Compound  Space group  Theory  Remark  ΔE_mix vs. P4/mmm MoRu₂Si and P4/mmm MoRh₂Si [meV atom⁻¹]
MoRuRhSi  I4/mmm  HSE06 hybrid DFT  doubtful: the cell and its end members may not have kept one structure  -34.75